## amorphous InGaZnO4 (a-InGaZnO4), O atom (bonded to 2 In and 1 Ga; 3.68 Å from the defect) at interstitial H (charge +1; as a hydroxyl; nearest metals Zn at 2.2 Å, In at 2.6 Å, Ga at 2.7 Å, In at 2.8 Å and Ga at 2.9 Å)
LAK on r2SCAN geometries results
remark: such values missed their lab check; a learned potential made the glass
C_Q (e²qQ/h) of ¹⁷O: 4.19 MHz